With PBE, we obtain for KAuZrS3 (Cmcm) a formation energy of -1.1 eV/atom.